| Formula | Case | Functional | Remark | Ground-state IAO charge of O [e] |
|---|---|---|---|---|
| nitrided SiO2 on Si(110) | O atom (bonded to 2 Si at 1.61 to 1.64 Å with an angle of 161°; 3.1 Å from the defect's centre; 0.7 Å into the amorphous SiO2 from the interface) at a Si dangling bond (backed by three Si, a centre of the Pb family) (charge 0; spin moment 1 μB; 0.8 Å into the Si from the interface) in a stack | hybrid DFT (HSE06) | one small model of the interface | -0.90 |